rutile SnO2 (P42/mnm), interstitial O, net spin 1 μB at charge +1 and 0 μB at charge 0 by DD-r2SCAN => transition level ε(+/0) measured from the VBM 1.46 eV, transition level ε(+/0) measured down from the CBM 2.53 eV
diamond (C), indium-vacancy complex, lowest-energy state along the hop path by DFT-PBEsol (remark: depends on the cell's size; the same calculation in r2SCAN missed its lab check) => lowest principal value of the elastic dipole tensor for q = -2, E_F = E_VBM (positive = expansive) 5.4 eV, P_2 (principal elastic dipole components ordered P_1 ≤ P_2 ≤ P_3, positive = expansive), q = -2, E_F = E_VBM 42.9 eV, maximum principal elastic dipole, charge -2, E_F − E_VBM = 0 (positive for expansion) 42.9 eV